Computed values

Y11Mg9Cu4 (Cmmm)
functional: r²SCAN
formation energy per atom: -0.2 eV per atom

CsCd(NO3)Br2 (P63/mmc)
functional: r2SCAN+rVV10
formation energy per atom: -1.1 eV per atom

Ti7Te (Fm-3m)
functional: GGA-PBEsol
formation energy per atom: -0.1 eV per atom

MoZnO4 (C2/m, no. 12)
functional: r2SCAN+U
formation energy per atom: -1.9 eV per atom
lab value: MoZnO4 (P-1): formation enthalpy = -1139.7 kJ/mol

NbRhTe5 (Cmcm)
functional: r2SCAN+rVV10
formation energy per atom: -0.4 eV per atom

TbZrO3Cl (C2/m)
functional: r²SCAN
formation energy per atom: -3.6 eV per atom

Be2La4SrBaO10 (P21, no. 4)
functional: r²SCAN
formation energy per atom: -3.4 eV per atom

In4Bi2S9 (P21/m, no. 11)
functional: HSE06+D3
formation energy per atom: -0.6 eV per atom

YZr4N4 (I4/m)
functional: r2SCAN+rVV10
formation energy per atom: -1.8 eV per atom

Cu2SrS2 (I41/amd, no. 141)
functional: r²SCAN
formation energy per atom: -1.1 eV per atom

HfSnO4 (P2/c)
functional: r2SCAN+rVV10
formation energy per atom: -2.9 eV per atom

Re2NaO6 (P4/mmm, no. 123)
functional: r²SCAN
formation energy per atom: -1.8 eV per atom

CuHfGe (I4/mmm, no. 139)
functional: r²SCAN
formation energy per atom: -0.5 eV per atom

Nb5Bi (Cmmm)
functional: r²SCAN
formation energy per atom: 0.0 eV per atom

Mg4Te3Se (P-4m2, no. 115)
functional: r2SCAN+rVV10
formation energy per atom: -1.1 eV per atom

TiLa5Rb18Sb12O36 (Cm, no. 8)
functional: HSE
formation energy per atom: -1.9 eV per atom

V3N2 (P63/mmc, no. 194)
functional: r²SCAN
formation energy per atom: -1.1 eV per atom

ZrHfC2 (P4/mmm, no. 123)
functional: r²SCAN
formation energy per atom: -1.0 eV per atom

GaInSeS (P-3m1, no. 164)
functional: HSE
formation energy per atom: -0.7 eV per atom

Zn4Nd3Si4 (Immm, no. 71)
functional: revTPSS
formation energy per atom: -0.6 eV per atom

MnZnO3 (R-3, no. 148)
functional: r2SCAN+rVV10
formation energy per atom: -1.9 eV per atom

Ag2MgSiSe4 (I-42m)
functional: r²SCAN
formation energy per atom: -0.6 eV per atom

Ni2Zn3Ge (Fd-3m)
functional: revTPSS
formation energy per atom: -0.3 eV per atom

Sm2W2C3 (C2/m)
functional: r²SCAN
formation energy per atom: -0.4 eV per atom

Ge3Te2S (P-3m1, no. 164)
functional: r2SCAN+rVV10
formation energy per atom: 0.0 eV per atom

CaTiB2O6 (R-3, no. 148)
functional: r²SCAN
formation energy per atom: -3.0 eV per atom

W8Al7MnO32 (Cm, no. 8)
functional: r2SCAN+U
formation energy per atom: -2.6 eV per atom

AgLaSrS3 (Pnma, no. 62)
functional: r²SCAN
formation energy per atom: -1.9 eV per atom

Lu11Y12TaO48 (P1, no. 1)
functional: r²SCAN
formation energy per atom: -3.2 eV per atom

Sm2As4O9 (P-1, no. 2)
functional: r²SCAN
formation energy per atom: -2.2 eV per atom

VSn8Zn7Cu16S32 (P1, no. 1)
functional: r²SCAN
formation energy per atom: -0.6 eV per atom

Be4Nb (I4/mmm, no. 139)
functional: r²SCAN
formation energy per atom: -0.2 eV per atom